orthorhombic WGeSi (space group #65), (100) surface, 9.3 Å thick film by PBE -> surface energy σ 1.87 J m-2
monoclinic ordered Mg0.75Zn0.25O (space group #12) by PBE -> calculated min. direct gap 3.467 eV
LaYS3 (space group P3m1), (11-20) surface, 4.5 Å film by PBEsol -> electron affinity 2.91 eV
NbPO5 (space group P4/nmm), (100) surface, 16.1 Å film by PBE0@PBE -> calculated min. direct gap 5.396 eV